r2SCAN+U run on Sr2ScCrO6 (C2/m) finished: ΔH_f = -2.98 eV per atom
r²SCAN run on Ce2Mn3Cu9As7 (P-6) finished: closest Cu–As contact distance = 2.42 Å, closest Mn–As contact distance = 2.59 Å, closest Ce–As contact distance = 3.05 Å
r²SCAN run on Sc2RhPt9 (P4/mmm) finished: principal component of the electric field gradient at the scandium site = -0.30 ×10²¹ V/m², EFG asymmetry parameter η at the Sc site = 0.00, Sc quadrupolar coupling magnitude = 1.61 MHz, highest ν_NQR(Sc) = 0.346 MHz, principal component of the electric field gradient at the rhodium site = 1.43 ×10²¹ V/m², EFG asymmetry parameter η at the Rh site = 0.00
r²SCAN run on La3RuAg (Pnma) finished: La 5d PDOS at E_F (states/eV/La atom) = 0.91, La 4f PDOS at E_F (states/eV/La atom) = 0.084, Ru 4d PDOS at E_F (states/eV/Ru atom) = 0.20, Ag 4d PDOS at E_F (states/eV/Ag atom) = 0.037
r²SCAN run on BaCaCuS3 (C2/m) finished: principal component of the electric field gradient at the barium site = 3.48 ×10²¹ V/m², EFG asymmetry parameter η at the Ba site = 0.28, Ba quadrupolar coupling magnitude = 19.9 MHz, highest ν_NQR(Ba) = 10.1 MHz, principal component of the electric field gradient at the copper site = 6.50 ×10²¹ V/m², EFG asymmetry parameter η at the Cu site = 0.85
r2SCAN+U run on Ra2UO4 (Pbam) finished: m*_h,∥c = 2.5 m₀
r2SCAN+rVV10 run on Y4BeI5 (C2/m) finished: hyperbolic bandwidth = 0.29 eV, ⟨ε_2^inter⟩ (800–2500 nm) = 6.7
r²SCAN run on Ba2Zn3Ga (Fmmm) finished: closest Zn–Ga contact distance = 2.53 Å, closest Ba–Zn contact distance = 3.51 Å
r2SCAN+rVV10 shifted to the HSE06 gap run on Ba2Ca2BiAsO (I4mm) finished: ordinary refractive index at 589 nm = 3.11, refractive index at 589 nm for light polarized along c = 3.18
r²SCAN run on NbRu3Ga2 (P4/mmm) finished: mean atoms-in-molecules (AIM) basin volume for Nb = 12.1 Å^3, mean atoms-in-molecules (AIM) basin volume for Ru = 16.9 Å^3, mean atoms-in-molecules (AIM) basin volume for Ga = 11.5 Å^3
r²SCAN run on Ba8PdGa2 (C2/m) finished: Ba 5d PDOS at E_F (states/eV/Ba atom) = 0.50, Pd 4d PDOS at E_F (states/eV/Pd atom) = 0.068, Ga 4s PDOS at E_F (states/eV/Ga atom) = 0.008, Ga 4p PDOS at E_F (states/eV/Ga atom) = 0.76
r²SCAN run on YPt7Sn2P2 (I4/mmm), 119Sn Mössbauer spectrum finished: isomer shift at Sn nuclei (CaSnO3 or SnO2 standard) = 2.12 mm/s, Sn quadrupole splitting = 0.37 mm/s, principal component of the electric field gradient at the tin site = -4.46 ×10²¹ V/m², EFG asymmetry parameter η at the Sn site = 0.00